Calculated properties

Within PBE+D3(BJ), Nb₂S₃Se [#187] (P3m1-type order, 15% pairs of dissimilar atoms) is found to have a ρ_calc of 5.173 g/cm³, an average nearest-neighbor distance ⟨dNN⟩ of 2.498 angstrom, an a of 3.330 angstrom and a unit-cell parameter c of 24.13 angstrom. Within DFT-PBEsol, Li₆NBr₃ [#225] (at p = 8 GPa) (remark: without LO-TO splitting) is found to have a top zone-centre optical mode of 787 cm⁻¹. Within DFT-PBEsol, Cd₅HgS₃Se₃ [#8] is found to have a harmonic mean of the directional hole effective masses of 0.159 m_0. Within PET-OMAD-S (machine-learned potential), InAlAsSb [#25] ((100) in-plane biaxial strain of +1.5%) is found to have a strain-induced change in total energy of 3.793 meV per atom and a mean in-plane stress (negative in compression) of 1.426 GPa.